First-principles data

According to HSE06 ΔSCF on r2SCAN+rVV10 geometries, a surface Hf atom (bonded to 6 O, and to N of the adsorbate; 3.1 Å below the adsorbate-free surface's top heavy atom) beside intact adsorbed benzotriazole on OH-terminated amorphous HfO2 (6.7 OH nm⁻²) (adsorbed at an areal density of 0.84/nm²) (remark: its lab check passed, but had no case like this; one small patch, and a learned potential made the glass; less sure for a transition metal in a compound) has a core-level Hf 4f7/2 binding-energy shift (relative to the substrate's own line) of 0.34 eV.